Computed values

r2SCAN+SOC gives Sr$_{3}$Hf$_{3}$Sb$_{2}$P$_{4}$ (space group P$\bar{1}$, #2) a density of states within about 0.4 eV of the Fermi level of 0.166 states/eV per atom.
PBEsol gives NiPt$_{5}$Rh$_{2}$ (space group I4/mmm, #139) a density of states within about 0.4 eV of the Fermi level of 1.483 states/eV per atom, a spin polarisation near the Fermi level of -15.35 %, a highest zone-centre vibration of the computed cell of 237.2 cm⁻¹, a largest spin moment on one atom of 0.902 μB and an energy of mixing from Ni3Rh and Pt3Rh in the Pm-3m structure of -19.27 meV/atom.
r2SCAN+SOC predicts that NbN (space group Pm-3m) has a density of states within about 0.4 eV of the Fermi level of 0.696 states/eV per atom.
HSE06 gives Sr$_{3}$TiAl$_{2}$O$_{9}$ (space group P$\bar{3}$m1, #164) ((0001) in-plane biaxial strain of +0.5%) a density of states within about 0.4 eV of the Fermi level of 0.401 states/eV per atom, an energy relative to the unstrained cell of 0.630 meV/atom and a mean in-plane stress, positive in tension of 1.725 GPa.